Calculations on a (100) slab of rutile SnO2 [P4_2/mnm] (14.5 Å slab) with HSE06@PBE yield a conduction band minimum below the vacuum level of 6.68 eV. In the lab, SnO2 (P42/mnm) shows an electron affinity of 4.8 eV.